With r2SCAN+rVV10, we obtain for rhombohedral Ba2Cs3SbBr4 (R-3m, No. 166) a net spin moment of 0.00 μB/atom.
With HSE06, we obtain for tetragonal RuBaH8 (P4/nnc, No. 126) a calculated smallest direct band-gap energy Eg,dir of 4.60 eV.
With GGA-PBEsol, we obtain for monoclinic PtPdNi4 (C2/m, No. 12) a ρ_calc of 12.37 g/cm3 and a Fermi-level density of states of 1.57 per eV per atom.
Calculations on CrVO4-type iron vanadate with r2SCAN+U+rVV10 yield a formation energy from the elements of -2.05 eV atom⁻¹. Experiment gives FeVO4 (P-1) a formation enthalpy of -277.72 kcal/mol (298 K).
With r2SCAN+rVV10, we obtain for trigonal Ta2S3 (P-31m, No. 162) an isolated-layer ionization energy IE (work function if metallic) of 5.94 eV, a vacuum level difference across the freestanding monolayer of 0.00 eV, a calculated ΔEg (free-standing 1L − bulk) of 0.00 eV, a 2D magnetization M2D of a freestanding layer of 0 μB per nm² and an E_exf of 26.2 meV/Å^2.
With HSE06, we obtain for tetragonal HfYbNa2F8 (I-4, No. 82) a calculated smallest direct band-gap energy Eg,dir of 2.55 eV.
With HSE06, we obtain for rhombohedral Al2SbAsO6 (R3, No. 146) a calculated bandgap of 4.47 eV.
Calculations on tetragonal Pb2La4Br (I-42d, No. 122) with GGA-PBE yield a calculated bandgap of 0.00 eV.
Calculations on orthorhombic ZnCs3Cl5 (P2221, No. 17) with r2SCAN+rVV10 yield a ρ_calc of 3.76 g/cm3, a decomposition energy ΔEd (compound minus competing phases) of 71 meV/atom and a cohesive energy of 3.22 eV atom⁻¹.
With r²SCAN, we obtain for tetragonal Pd2BaSb2 (I4/mmm, No. 139) (no spin) a ρ_calc of 7.89 g/cm3, a cohesive energy of 3.92 eV atom⁻¹ and a Fermi-level density of states of 0.39 per eV per atom.
Calculations on K3Na3Lu8O15 (P3m1) with r2SCANh yield a calculated smallest direct band-gap energy Eg,dir of 3.76 eV, a ρ_calc of 7.43 g/cm3 and a decomposition energy ΔEd (compound minus competing phases) of 53 meV/atom.
With r2SCAN+D4, we obtain for LuTeF7 (P4212) a calculated bandgap of 5.74 eV.
Calculations on CuCrOCl2 (C2/c) with GGA-PBE yield a formation energy from the elements of -0.91 eV atom⁻¹.
With HSEsol, we obtain for orthorhombic TiCu2BaSe4 (Pma2, No. 28) a calculated bandgap of 1.74 eV.
Calculations on orthorhombic ThCdF6 (Pmma, No. 51) with r²SCAN yield a V/N of 12.4 A^3/atom.
Calculations on hexagonal FeMn4Sb5 (P63/mmc, No. 194) with r²SCAN yield a net spin moment of 1.78 μB/atom.